DFT results

crystal, space group, theory, remark, net spin moment [μB/atom]
ThPtGe, P63/mmc, DFT (r2SCAN), -, 0.00
AgGaP2Se6, P-31c, r²SCAN+D4, -, 0.00
SbBO3, Pc, rev-vdW-DF2, -, 0.00
CoNi6Pd, P4/mmm, DFT (r2SCAN), -, 0.84
rock-salt BaO, -, r²SCANh, -, 0.00
CsBiTe2, P-3m1, r²SCAN+rVV10, -, 0.00
ScPuS3, Pnma, r²SCAN+rVV10, -, 1.00
Sr2InTaO6, R32, DFT (r2SCAN), -, 0.00
CoFeS4, P21/c, DFT (r2SCAN), -, 0.17
LiMnVI6, P312, r²SCAN+U+rVV10, the magnetic order is undecided, 0.78
Lu3BO6, Cmc21, r²SCAN+rVV10, -, 0.00
LaTiTaO6, Cc, DFT (r2SCAN), -, 0.00